DFT results

LiBiO3 (R-3c), at 2.5 GPa by DFT (r2SCAN) (remark: doubtful) => hole mass (harmonic mean over directions) 2.387 m_e
Tl2TeCl6 (Fm-3m), +0.75% biaxial strain in the (001) plane by DFT (LDA) (remark: doubtful) => hole mass (harmonic mean over directions) 3.204 m_e
Al4PN3 (Cm, No. 8) by r2SCAN+D4 => hole mass (harmonic mean over directions) 0.398 m_e
Ga5AlAs6 (P3m1, No. 156), -0.8% [1-100] uniaxial strain by PBE+D3(BJ) (remark: doubtful: the gap is so narrow that the bands may be inverted) => hole mass (harmonic mean over directions) 0.050 m_e
InGa2AlO6 (R3, No. 146) by mBJ (remark: doubtful) => hole mass (harmonic mean over directions) 2.658 m_e
ordered Cd0.875Hg0.125S (Cm, No. 8) by DFT-PBEsol => hole mass (harmonic mean over directions) 0.270 m_e
KTlAl2Cl8 (Cmmm) by DFT-PBEsol (remark: doubtful) => hole mass (harmonic mean over directions) 1.168 m_e
PbZnSe2 (R3m, No. 160) by rev-vdW-DF2 => hole mass (harmonic mean over directions) 0.788 m_e
Ta2NbVO10 (Pm, No. 6), (100)-plane biaxial strain: +1% by DFT-PBE => hole mass (harmonic mean over directions) 2.892 m_e, energy relative to the unstrained cell 3.172 meV/atom, mean in-plane stress, positive in tension 3.922 GPa
HgZn2S3 (P3m1, No. 156) by DFT (r2SCAN) => hole mass (harmonic mean over directions) 0.453 m_e
SnGeSiO6 (P2, No. 3) by DFT (r2SCAN) (remark: doubtful) => hole mass (harmonic mean over directions) 2.964 m_e
BiSb3Se3Te3, two-dimensional crystal, biaxially strained in plane by +2.4% by GLLB-SC => hole mass (harmonic mean over directions) 0.672 m_e
MgZn3O4 (P3m1), +1.5% biaxial strain in the (0001) plane by DFT-PBE => hole mass (harmonic mean over directions) 0.804 m_e, energy relative to the unstrained cell 3.470 meV/atom, mean in-plane stress, positive in tension 2.965 GPa
cubic calcium hafnate, at 4 GPa by rVV10 (remark: doubtful) => hole mass (harmonic mean over directions) 1.264 m_e
Ge2SiN4 (Imma, No. 74) by DFT-PBE (remark: doubtful) => hole mass (harmonic mean over directions) 0.891 m_e
h-boron nitride, -0.75% [1-100] uniaxial strain by rVV10 (remark: doubtful) => hole mass (harmonic mean over directions) 1.159 m_e
alpha-gallium fluoride by AM05 (remark: doubtful) => hole mass (harmonic mean over directions) 4.630 m_e
WMoSe2Te2 (P-6m2, No. 187), (0001)-plane biaxial strain: +1% by DFT (LDA) (remark: doubtful) => hole mass (harmonic mean over directions) 0.966 m_e
HfZrSiO6 (P3m1, No. 156) by DFT-PBEsol (remark: doubtful) => hole mass (harmonic mean over directions) 1.300 m_e
KTlI2 (P-3m1, No. 164) by DFT-PBEsol => hole mass (harmonic mean over directions) 1.069 m_e, shear modulus (Hill average) 5.80 GPa, Young's modulus (Hill average) 15.43 GPa, elastic constant C11 18.85 GPa, elastic constant C12 12.70 GPa
CSiO4 (I41md, No. 109), -1.2% [110] uniaxial strain by PBEsol+D3 => hole mass (harmonic mean over directions) 1.832 m_e
β-TaNO (P21/c), -1.2% uniaxial strain along [001] by DFT-PBE (remark: doubtful) => hole mass (harmonic mean over directions) 1.193 m_e
Ca2WTeO8 (I-4), -2% biaxial strain in the (100) plane by DFT (r2SCAN) (remark: doubtful) => hole mass (harmonic mean over directions) 3.074 m_e
B2NP (P-6m2, No. 187) by r2SCAN+rVV10 => hole mass (harmonic mean over directions) 0.121 m_e
HfSnS2Se2 (P3m1) by DFT (r2SCAN) => hole mass (harmonic mean over directions) 0.346 m_e
ordered AlSe0.75S0.25 (P3m1, No. 156), at the lattice parameters of Ga4Se3S by rev-vdW-DF2 => hole mass (harmonic mean over directions) 0.406 m_e
strontium hafnate (Imma, No. 74) by DFT-PBEsol (remark: doubtful) => hole mass (harmonic mean over directions) 2.181 m_e
In2GeSiO7 (Cm, No. 8) by DFT (LDA) (remark: doubtful) => hole mass (harmonic mean over directions) 2.383 m_e
monoclinic HfO2 (P21/c), -3% biaxial strain in the (010) plane by DFT-PBE => hole mass (harmonic mean over directions) 1.097 m_e, mean in-plane stress, positive in tension -8.175 GPa
ordered Sn0.5Si0.5O2 (P2, No. 3), +1.5% [100] uniaxial strain by PBE+D3(BJ) => hole mass (harmonic mean over directions) 4.532 m_e
NaAg2AsS4 (I-42m, No. 121) by DFT (LDA) => hole mass (harmonic mean over directions) 0.642 m_e
B1 rubidium bromide, (110)-plane biaxial strain: +3% by DFT-PBE => hole mass (harmonic mean over directions) 1.632 m_e, energy relative to the unstrained cell 4.685 meV/atom, mean in-plane stress, positive in tension 0.579 GPa